{"compound": "tetragonal GaSc2Sn3", "space_group": "I4_1/amd", "method": "DFT-HSE06", "remark": "doubtful: it includes the strain energy of another functional's geometry", "formation energy [eV/atom]": -0.50}
{"compound": "tetragonal Cl5Cs2Zn", "space_group": "P4/mmm", "method": "DFT-r2SCAN", "formation energy [eV/atom]": -1.58}
{"compound": "monoclinic Ag2AlCo3", "space_group": "C2/m", "method": "WC", "remark": "doubtful: it includes the strain energy of another functional's geometry", "formation energy [eV/atom]": 0.16}
{"compound": "tetragonal Rh4Sc4Y5", "space_group": "I4/m", "method": "vdW-DF3-opt2", "remark": "doubtful: it includes the strain energy of another functional's geometry", "formation energy [eV/atom]": -0.61}
{"compound": "tetragonal AgPd2Ti2", "space_group": "P4/mbm", "method": "optB88-vdW", "remark": "doubtful: it includes the strain energy of another functional's geometry", "formation energy [eV/atom]": -0.39}
{"compound": "monoclinic Cd4SSe3TeZn", "space_group": "C2", "method": "DFT-r2SCAN", "formation energy [eV/atom]": -0.72}
{"compound": "monoclinic Ga5P4Sb", "space_group": "Cm", "method": "SevenNet-0 (machine-learned potential)", "formation energy [eV/atom]": -0.35}
{"compound": "Mg2CdHgSe4", "space_group": "I-42m", "method": "BEEF-vdW", "formation energy [eV/atom]": -0.81}